Simulation summary

Calculations on Zn on Al's site next to Zn on Al's site in wurtzite AlN (space group P63mc) (charge +1, spin 3/2, about Cs symmetry, nucleus: N with 3 Al at 1.89 to 1.91 Å and 1 Zn at 2.17 Å, with the most spin, mean of 2 alike) with hybrid DFT (HSE06) yield a ¹⁴N Fermi contact hyperfine constant of 5.26 MHz, a ¹⁴N anisotropic hyperfine constant b (A∥ = a + 2b) of 9.35 MHz, a ¹⁴N nuclear quadrupole coupling constant of 5.21 MHz, an asymmetry parameter of the electric-field-gradient (EFG) tensor of 0.02, a Voronoi atomic spin population ρ of 0.586 electrons and a s-projected spin magnetization within the atom's PAW sphere of 0.013 electrons.

With hybrid DFT (HSE06), we obtain for the Al–vacancy complex (Al_{B}–V_{N}) in h-boron nitride (at the measured lattice, charge 0, spin 1/2, about C2 symmetry, nucleus: N with 3 B at 1.44 to 1.45 Å, 3.78 Å from the atom with the most spin, mean of 2 alike) a ¹⁴N Fermi contact hyperfine constant of 1.01 MHz, a ¹⁴N anisotropic hyperfine constant b (A∥ = a + 2b) of 0.19 MHz, a ¹⁴N nuclear quadrupole coupling constant of 0.14 MHz, an asymmetry parameter of the electric-field-gradient (EFG) tensor of 0.23, a Voronoi atomic spin population ρ of 0.002 electrons and an integrated p spin density inside the atomic PAW sphere of 0.001 electrons.